| compound | case | functional | E_f [eV] |
|---|---|---|---|
| wurtzite-stannite Cu2MnSiS4 | Si_Cu^0 defect, 32-atom host supercell, chemical potentials taken from the elemental phases | r2SCAN | 2.93 |